{"formula": "H-covered Si(110)", "case": "reaction SiH3CH3(g) + H* → SiH2CH3* + H2(g) (exchange with a surface group; the molecule's Si atom gives one of its own H atoms to the leaving group, and takes the surface's) at a surface Si atom, 1.25 nm² cell", "xc": "HSE06-D3(BJ)//r2SCAN+rVV10", "remark": "its k-points omit Γ, so the gap may be too wide", "theoretical gap of the thin slab with its surface states (before the step) [eV]": 2.51, "highest occupied level of the slab (before the step, relative to vacuum) [eV]": -5.53, "lowest unoccupied level of the slab (before the step, relative to vacuum) [eV]": -3.02, "theoretical gap of the thin slab with its surface states (at the transition state) [eV]": 2.51, "theoretical gap of the thin slab with its surface states (after the step, with any gaseous product gone) [eV]": 2.49, "highest occupied level of the slab (after the step, with any gaseous product gone, relative to vacuum) [eV]": -5.40}
{"formula": "amorphous InGaZnO4 quenched at 3 K/ps", "case": "O vacancy (charge +1; the missing O was bonded to 2 In, 1 Ga and 1 Zn; nearest metals Zn at 1.8 Å, In at 2.0 Å, Ga at 2.1 Å, In at 3.1 Å and Ga at 3.6 Å)", "xc": "LAK on r2SCAN geometries", "remark": "not checked against measurements; a learned potential made the glass; it may ionize in a larger cell; this form is never the stable one in HSE06", "standard deviation of the whole ESR pattern from In, Ga and H hyperfine splittings [mT]": 252.3, "standard deviation of the whole ESR pattern from In, Ga and H hyperfine splittings (without the nucleus that adds most) [mT]": 13.4, "participation ratio of the spin (as a share of a cell of about 170 atoms)": 0.055}